free-standing HfO$_{2}$ slab (parent phase: polar orthorhombic Pca21, orientation: (001), cation layers: 8), polar along c, 2 O removed from each face per 26 Å² cell and 2 F added per O removed, polarity labels refer to the as-cut slab
functional: one-shot HSE06 on r²SCAN+rVV10 orbitals and geometries
remark: not checked against measurements; the film left that phase as it relaxed, and what it became depends on the search; rough, as the bare film leaves this phase
total-energy change per oxygen atom of the bare film replaced by 2 F, with uptake of HF and release of H$_{2}$O (exothermic if negative): -2.352 eV

glassy La$_{2}$Si$_{2}$O$_{7}$, reaction La-O + H2O → La-OH + H-O of one molecule with one La-O bond, mean of representative bonds, n = 3
functional: r²SCAN+rVV10
remark: this method missed its lab check on reaction energies; a learned potential made the glass; the search is unsure in glasses with a metal; many such bonds gave no path; at some sites the attacked bond doesn't fully break
overall reaction energy from the free gas molecule and guest-free glass to the product (negative if downhill): -0.19 eV